Calculations on tetragonal Ga$_{5}$InP$_{6}$ [P$\bar{4}$m2, tetragonal] with HSEsol yield a theoretical largest energy gap near the Fermi level of 2.087 eV and a theoretical energy separation between the highest filled and lowest empty states of 2.087 eV.